Crystal & Symmetry & Theory & Remark & Result \\
\hline
Zn5Ir6Al & Immm & DFT (r2SCAN) & - & volume per atom 14 Å3/atom \\
SbNi8CuSn2 & P3m1 & PET-OMat-S (machine-learned potential) & without LO-TO splitting & highest Γ-point phonon frequency 226 cm-1 \\